antipolar orthorhombic (Pbca) HfO2 co-doped with 3.12 cat.% Sr and 3.12 cat.% Mo (zero stress, one Hf30SrMoO64 special quasirandom structure (SQS)) was studied in r2SCAN+rVV10, where its average Bader charge of Sr equals 1.59 e, its average Bader charge of Hf equals 2.73 e, its average Bader charge of Mo equals 2.85 e and its average Bader charge of O equals -1.35 e.